First-principles data

[r²SCAN on HSE06 geometries] rutile SnO2 (P42/mnm), Os on Sn's site, charge +3, spin 1/2, about D2h symmetry, nucleus: Sn with 6 O at 2.05 to 2.12 Å, 5.87 Å from the atom with the most spin, mean of 4 alike (remark: the isotropic part lacks core polarization): isotropic ¹¹⁹Sn hyperfine coupling a = -23.5 MHz, axial ¹¹⁹Sn hyperfine coupling b (A∥ = a + 2b) = -1.27 MHz